{"formula": "P63mc CdS(10-10) on Pmn21 Ag3PSe4(010)", "xc": "r2SCAN+rVV10 with HSE06 band edges", "band offset VBM(CdS) − VBM(Ag3PSe4) [eV]": -0.609, "band offset CBM(CdS) − CBM(Ag3PSe4) [eV]": 0.254}
{"formula": "Al2Si3C4O", "sg": "Cmc21", "xc": "r2SCAN+rVV10", "theoretical density [g/cm³]": 3.17, "formation energy with respect to competing phases [meV per atom]": 56, "cohesive energy per atom [eV per atom]": 6.31}
{"formula": "Fm-3m platinum (111)/Pn-3m SiC2N4 (111) junction", "xc": "r2SCAN+rVV10", "smallest cross-interface atomic separation [Å]": 2.10}
{"formula": "a-Y0.7Al0.3O0.91N0.39 deposited on 4H-SiC", "xc": "r2SCAN with hybrid band edges", "remark": "a learned potential made the glass; this method failed a lab check: barrier for electrons", "band offset CBM(Y0.7Al0.3O0.91N0.39) − CBM(4H-SiC) [eV]": 0.180}
{"formula": "Fm-3m Au(100) on P-3m1 La2O2Se(01-11), fit 2", "xc": "r2SCAN+rVV10 with HSE06 band edges", "remark": "this method failed a lab check: a barrier's change between two metals on one substrate", "n-type Schottky barrier height [eV]": 1.84, "p-type Schottky barrier height [eV]": 1.43}
{"formula": "Fm-3m lithium chloride (100) on Pnma germanium selenide (001), coincidence cell 2", "xc": "r2SCAN+rVV10 with HSE06 band edges", "band offset VBM(LiCl) − VBM(GeSe) [eV]": -3.23, "band offset CBM(LiCl) − CBM(GeSe) [eV]": 3.33}
{"formula": "LuTc2SiC", "sg": "Immm", "xc": "r2SCAN meta-GGA", "incompressibility [GPa]": 186}
{"formula": "R-3m GST124 (0001)/R-3c alumina (0001) junction", "xc": "r2SCAN+rVV10", "interfacial work of separation [J/m²]": 0.426, "smallest cross-interface atomic separation [Å]": 2.98, "dipole potential step across the interface [eV]": -0.716}
{"formula": "Pm-3m barium zirconate (110)/R-3m LaSb5O12 (10-14) junction", "xc": "r2SCAN+rVV10", "interfacial work of separation [J/m²]": 1.45, "smallest cross-interface atomic separation [Å]": 1.89, "dipole potential step across the interface [eV]": -0.769}
{"formula": "Pm-3m potassium magnesium fluoride (100) on P4/nmm NaMgAs (001)", "xc": "r2SCAN+rVV10 with HSE06 band edges", "band offset VBM(KMgF3) − VBM(NaMgAs) [eV]": -6.49, "band offset CBM(KMgF3) − CBM(NaMgAs) [eV]": 1.55}
{"formula": "Pnnm nickel diantimonide (110) on a P2_1/c tricalcium tungstate (10-1) substrate", "xc": "r2SCAN+rVV10 with HSE06 band edges", "remark": "this method failed a lab check: a barrier's change between two metals on one substrate", "n-type Schottky barrier height [eV]": 1.87, "p-type Schottky barrier height [eV]": 2.75}
{"formula": "Ge/In0.0625Ga0.9375P0.3125Sb0.6875 on In0.75Al0.25P(110)", "xc": "HSE06 with spin–orbit coupling", "remark": "this method failed a lab check: barrier for electrons", "band offset CBM(In0.0625Ga0.9375P0.3125Sb0.6875) − CBM(Ge) [eV]": 0.466}
{"formula": "I4_1/amd titanium dioxide (101)/R-3m Sr3P2O8 (01-12) junction", "xc": "r2SCAN+rVV10", "interfacial work of separation [J/m²]": 1.27, "smallest cross-interface atomic separation [Å]": 2.07, "dipole potential step across the interface [eV]": 1.24}
{"formula": "P4/nmm tin monoxide (001) on Ia-3 holmium oxide (100)", "xc": "r2SCAN+rVV10 with HSE06 band edges", "remark": "4f levels left out", "band offset VBM(SnO) − VBM(Ho2O3) [eV]": 3.73, "band offset CBM(SnO) − CBM(Ho2O3) [eV]": -1.57}
{"formula": "Pm-3m strontium titanate (100) on I4mm BST50 (110) [perovskite (100)]", "xc": "r2SCAN+rVV10 with HSE06 band edges", "band offset VBM(SrTiO3) − VBM(BaSrTi2O6) [eV]": -0.0240, "band offset CBM(SrTiO3) − CBM(BaSrTi2O6) [eV]": 0.00625}
{"formula": "Sc2B2O", "sg": "R-3m", "xc": "r2SCAN meta-GGA", "mean atomic volume [A^3/atom]": 10.4}
{"formula": "F-43m indium phosphide (100) on Pm-3m Mg3NF3 (100)", "xc": "r2SCAN+rVV10 with HSE06 band edges", "band offset VBM(InP) − VBM(Mg3NF3) [eV]": 1.95, "band offset CBM(InP) − CBM(Mg3NF3) [eV]": -2.15}
{"formula": "P-3m1 tantalum hemicarbide (0001)/P6_3/mmc Nb2AlC (0001) junction", "xc": "r2SCAN+rVV10", "interfacial work of separation [J/m²]": 6.50, "smallest cross-interface atomic separation [Å]": 3.04, "Φ(Ta2C) − Φ(Nb2AlC) [eV]": 0.216}
{"formula": "tantalum nitride (110)/monolayer arsenene junction", "xc": "r2SCAN+rVV10", "remark": "the sheet didn't stay whole", "unrelaxed work of separation W_sep [J/m²]": 2.85, "interlayer distance [Å]": 2.36, "work function Φ of the contact [eV]": 4.57, "ΔE_vac on adding the sheet [eV]": 0.00235}
{"formula": "Im-3m Nb(110) on Pm-3m SrTiO3(100)", "xc": "r2SCAN+rVV10", "smallest cross-interface atomic separation [Å]": 2.15, "dipole potential step across the interface [eV]": 0.626}
{"formula": "KNaFeAlO4", "sg": "P4_1", "xc": "r2SCAN+U", "net magnetization [μB per atom]": 0.00}
{"formula": "P6_3/mmc titanium (10-10)/R-3m silver indium oxide (01-12) junction", "xc": "r2SCAN+rVV10", "remark": "this method failed a lab check: work of separation", "interfacial work of separation [J/m²]": 4.93}
{"formula": "Fm-3m barium oxide (100)/Fd-3m silicon (110) junction, coincidence cell 3", "xc": "r2SCAN+rVV10", "interfacial work of separation [J/m²]": 0.988, "smallest cross-interface atomic separation [Å]": 1.63, "dipole potential step across the interface [eV]": -3.09}
{"formula": "Fm-3m Ni(111) on Fm-3m NaBr(100)", "xc": "r2SCAN+rVV10", "smallest cross-interface atomic separation [Å]": 2.67, "dipole potential step across the interface [eV]": 1.63}